Calculations on Y2PdAu3Ga4 (P-4m2) with r²SCAN yield a real part of the dielectric function at 633 nm of -6.6 and an Im(ε) at 633 nm of 15.
Calculations on CaCuSn2 (Cmcm) with r²SCAN yield a real part of the dielectric function at 633 nm of 2.8 and an Im(ε) at 633 nm of 18.
With r²SCAN, we obtain for NbCaN2 (R-3m) a real part of the dielectric function at 633 nm of 5.1 and an Im(ε) at 633 nm of 2.6.
Calculations on Ru2RhPt (Pmma) with r²SCAN yield a real part of the dielectric function at 633 nm of -33 and an Im(ε) at 633 nm of 36.
Calculations on Al3Zn4Y2 (Cmce) with r²SCAN yield a real part of the dielectric function at 633 nm of -7.1 and an Im(ε) at 633 nm of 23.
With r²SCAN, we obtain for URu6P4 (P-6m2) a real part of the dielectric function at 633 nm of 8.5 and an Im(ε) at 633 nm of 24.
Calculations on ZnCuPdRh (F-43m) with r²SCAN yield a real part of the dielectric function at 633 nm of -4.6 and an Im(ε) at 633 nm of 20.
With r²SCAN, we obtain for Sr3Mg2Cu4 (C2/m) a real part of the dielectric function at 633 nm of -11 and an Im(ε) at 633 nm of 8.4.
With r²SCAN, we obtain for AlRu2Si (Fm-3m) a real part of the dielectric function at 633 nm of 4.5 and an Im(ε) at 633 nm of 3.5.
Calculations on Ba3Al2Ge3 (Cmcm) with r²SCAN yield a real part of the dielectric function at 633 nm of 13 and an Im(ε) at 633 nm of 18.
Calculations on Sn4Ni8MgSr (I422) with r²SCAN yield a real part of the dielectric function at 633 nm of -1.8 and an Im(ε) at 633 nm of 11.
With r²SCAN, we obtain for IrRuAcGe2 (I-4m2) a real part of the dielectric function at 633 nm of 6.7 and an Im(ε) at 633 nm of 15.